First-principles data

formula	space group	method	near-Fermi-level density of states (DOS, window half-width ≈ 0.2 eV) [states/eV per atom]
2H-NbSe2	P63/mmc, No. 194	r2SCAN+D3(BJ)	0.877
Ge2Ga2Te5	P-3m1, No. 164	DFT (LDA)	0.445